Simulation summary

tetragonal intermetallic La3Cu2 (P4/mbm) by r²SCAN -> reflectivity (450 nm) 55 %, reflectivity (550 nm) 66 %, reflectivity (633 nm) 69 %, reflectivity (650 nm) 70 %
monoclinic intermetallic Sr2Au7In2 (C2/m) by r²SCAN -> reflectivity (450 nm) 58 %, reflectivity (550 nm) 68 %, reflectivity (633 nm) 69 %, reflectivity (650 nm) 69 %